r2SCAN gives MoON (space group P-6m2) an average volume per atom of 12.4 Å^3/atom.

r2SCAN gives intermetallic Ba<sub>2</sub>Ni<sub>2</sub>Cu (space group R-3m) an average volume per atom of 28.6 Å^3/atom.